Simulation summary

Q: What does PBEsol give for P in fcc Cu at the Σ = 11 symmetric tilt boundary, GB plane (113), rotation axis [1$\bar{1}$0] (one segregated atom for every 0.85 nm² of boundary) (remark: the same calculation in r2SCAN missed its lab check)?
A: The segregation energy from a substitutional site in bulk Cu (negative if bound) (most stable site) is -0.23 eV.

Q: What does r2SCAN give for In at the coincidence interface of Cu(111) with N-terminated WC-type TaN(0001) (substituting for Cu 0.8 Å from the interface plane, one solute atom per 0.66 nm², matched at 4:3 surface cells, rotated by 30°, TaN strained by -0.6% and -0.6%) (remark: not checked against measurements; an idealized interface, with no sites tried inside the TaN)?
A: The segregation energy from a substitutional site in bulk Cu (negative if bound) is 0.22 eV.

Task: estimate the RPBE result for Ag-segregated Cu(001)/TiN(001) coincidence interface (area per solute 0.83 nm², supercell with 13:9 surface cells, rotation angle 33.7°, in-plane strains in TiN of 1.5% and 1.5%) (remark: not checked against measurements; an idealized interface, with no sites tried inside the TiN).
Answer: segregation energy from a substitutional site in bulk Cu (negative if bound) (most stable site) -0.54 eV

Q: What does r2SCAN+rVV10 give for Sn at the coincidence interface of Cu(111) with two sheets of graphene (one solute atom per 0.66 nm², matched at 12:13 surface cells, rotated by 16.1°, graphene strained by -1.5% and -1.5%) (remark: not checked against measurements; an idealized interface, with no sites tried inside the graphene)?
A: The segregation energy from a substitutional site in bulk Cu (negative if bound) (most stable site) is -1.19 eV.

Task: estimate the r2SCAN result for Si at the coincidence interface of Cu(111) with Si-terminated 3C-SiC(111) (solute occupying the most compressed Cu site, one per 0.72 nm², surface cells matched 13:9, rotated by 13.9°, SiC strained -1.4% and -1.4%) (remark: not checked against measurements; an idealized interface, with no sites tried inside the SiC).
Answer: segregation energy from a substitutional site in bulk Cu (negative if bound) -0.02 eV

Q: What does r2SCAN give for Ni at the Cu(111)/β-Si$_{3}$N$_{4}$(0001) coincidence interface (solute occupying the most compressed Cu site, one per 0.50 nm², surface cells matched 9:1, rotated by 0°, Si$_{3}$N$_{4}$ strained -0.3% and -0.3%) (remark: not checked against measurements; an idealized interface, with no sites tried inside the Si3N4)?
A: The segregation energy from a substitutional site in bulk Cu (negative if bound) is -0.02 eV.

Task: estimate the PBEsol result for Mg at the coincidence interface of Cu(111) with Ti(0001) (one solute atom per 0.66 nm², matched at 4:3 surface cells, rotated by 30°, Ti strained by -0.6% and -0.6%) (remark: not checked against measurements; an idealized interface, with no sites tried inside the Ti).
Answer: segregation energy from a substitutional site in bulk Cu (negative if bound) (most stable site) -0.03 eV

Q: What does r2SCAN give for In dopant at the coincident-lattice interphase boundary between Cu(111) and body-centred cubic Ta(110) (interface of 14:10 surface cells, lattices rotated 10.2° relative to each other, Ta strain components 3.1% and -2.7%, one Cu atom per 0.78 nm² replaced by the solute at 3.2 Å from the interface) (remark: not checked against measurements; an idealized interface, with no sites tried inside the Ta)?
A: The segregation energy from a substitutional site in bulk Cu (negative if bound) is -0.29 eV.